First-principles data

1. RuLaNAs (P4/nmm, no. 129): PBEsol C33 310.9 GPa, C44 72.92 GPa, ν_VRH 0.291, aggregate compressional wave velocity VP 5.627 km/s, polycrystalline transverse sound velocity 3.057 km/s, Debye temperature (elastic) 395.4 K
2. HfZrTiSiO8 (I-4): PBEsol C33 343.7 GPa, C44 24.31 GPa, highest zone-center phonon frequency of the computed cell 850.6 cm-1, energy relative to the composition-weighted average of HfZrTi₂O₈ and HfZrSi₂O₈ in their I4̄ forms -5.761 meV/atom, ν_VRH 0.413, aggregate compressional wave velocity VP 6.703 km/s
3. Ti3TaIn2 (P-3m1): PBEsol C33 237.2 GPa, C44 61.06 GPa, ν_VRH 0.319, aggregate compressional wave velocity VP 4.840 km/s, polycrystalline transverse sound velocity 2.493 km/s, Debye temperature (elastic) 318.4 K
4. CrCu₂S₄ (I4̄2m, no. 121): rVV10 C33 35.21 GPa, C44 11.35 GPa, ν_VRH 0.262
5. Zr3PtCu2Al3 (P-62m): PBEsol C33 218.4 GPa, C44 103.3 GPa, ν_VRH 0.272, aggregate compressional wave velocity VP 5.726 km/s, polycrystalline transverse sound velocity 3.205 km/s, Debye temperature (elastic) 416.2 K
6. Ru5Ni3 (P-6m2): PBEsol C33 509.8 GPa, C44 102.5 GPa, ν_VRH 0.313, aggregate compressional wave velocity VP 6.352 km/s, polycrystalline transverse sound velocity 3.312 km/s, Debye temperature (elastic) 476.7 K
7. Zr₂Hf₃C₅ (I4/mmm, no. 139): PBEsol C33 522.6 GPa, C44 166.7 GPa, ν_VRH 0.201, aggregate compressional wave velocity VP 6.842 km/s, polycrystalline transverse sound velocity 4.185 km/s, Debye temperature (elastic) 594.0 K
8. MnFe4Co (P3m1): PBEsol C33 641.2 GPa, C44 167.8 GPa, ν_VRH 0.253, aggregate compressional wave velocity VP 7.757 km/s, polycrystalline transverse sound velocity 4.462 km/s, Debye temperature (elastic) 687.1 K